r2SCAN+U run on sodium nickel scandium oxide Na3NiSc2O6 in No. 12 finished: largest spin moment within a sphere = 1.06 μB
r2SCAN run on barium aluminum ruthenium oxide Ba2AlRuO6 in No. 225 finished: largest spin moment within a sphere = 1.49 μB
r2SCAN run on HfTi2Ta in P4/mmm finished: largest spin moment within a sphere = 1.15 μB
r2SCAN run on barium strontium ruthenium oxide Ba3SrRu2O9 in No. 164 finished: largest spin moment within a sphere = 1.42 μB
r2SCAN run on vanadium germanide V3Ge in No. 123 finished: largest spin moment within a sphere = 0.81 μB, best other order less best altermagnet = -12 meV per magnetic atom
r2SCAN+rVV10 run on potassium manganese protactinium selenide KMnPaSe4 in No. 11 finished: largest spin moment within a sphere = 3.96 μB
r2SCAN run on lanthanum rhodium silicide La3RhSi3 in No. 12 finished: largest spin moment within a sphere = 0.19 μB
r2SCAN run on Y3Co3In in Cmcm finished: largest spin moment within a sphere = 1.39 μB
r2SCAN run on CsCuCdF6 in Imma finished: largest spin moment within a sphere = 1.16 μB, mean spin splitting in the top 1 eV of filled states = 0.038 eV, mean spin splitting in the bottom 1 eV of empty states = 0.013 eV, best other order less best altermagnet = 2.1 meV per magnetic atom
r2SCAN+U run on Ni7UO16B4 in No. 58 finished: largest spin moment within a sphere = 1.69 μB, mean spin splitting in the top 1 eV of filled states = 0.002 eV, mean spin splitting in the bottom 1 eV of empty states = 0.00 eV, best other order less best altermagnet = -0.6 meV per magnetic atom
r2SCAN+U run on RbNa2Fe3P4O14Cl in No. 15 finished: largest spin moment within a sphere = 3.46 μB, best other order less best altermagnet = -6.4 meV per magnetic atom
r2SCAN run on calcium cobalt arsenide CaCo6As4 in No. 187 finished: largest spin moment within a sphere = 1.08 μB
r2SCAN+U run on doubly ordered perovskite WNiYNaO6 finished: largest spin moment within a sphere = 1.70 μB, best other order less best altermagnet = -4.3 meV per magnetic atom
r2SCAN run on HfZrFe2 in P4/mmm finished: largest spin moment within a sphere = 1.25 μB
r2SCAN run on Sc6CoNi2 in Immm finished: largest spin moment within a sphere = 1.36 μB
r2SCAN+rVV10 run on copper tetracyanonickelate in No. 63 finished: largest spin moment within a sphere = 0.70 μB